| crystal | symmetry | theory | result |
|---|---|---|---|
| PrAu2Al3 intermetallic | P6/mmm | r2SCAN | density 8.81 g/cm³; energy above competing phases 44 meV/atom; states at Fermi level 0.27 per eV per atom |
| Cu2GaAlO4 (copper gallium aluminum oxide) | P-3m1 | r2SCAN+U | volume 10.4 Å³/atom |